- BeAg₂F₄ in #121: DFT-r2SCAN calculated minimum direct band gap 1.904 eV
- BeCd3S4 in I-42m: AM05 calculated minimum direct band gap 1.669 eV
- C<sub>13</sub>H<sub>17</sub>Br<sub>2</sub>N<sub>5</sub>O<sub>2</sub>Pt in P-1, on the lattice of C13H17Cl2N5O2Pt: rVV10 calculated minimum direct band gap 1.438 eV
- wolframite-type MgWO4 in P2/c, +1.5% uniaxial strain along [100]: PBE0@PBE calculated minimum direct band gap 5.958 eV [experiment: unstrained MgWO4 (wolframite, P2/c): band gap = 4.06 eV (direct, optical absorption)]